DFT results

PrOCl(001)/Pr₂O₂Te(101) junction; r²SCAN+rVV10; work of separation: 0.357 J/m²; shortest distance across: 3.00 Å; interface dipole: -0.0221 eV
TiN(100)/TiPtSn(100) junction, coincidence cell 2; r²SCAN+rVV10 (remark: this method failed a lab check: work of separation); work of separation: 1.69 J/m²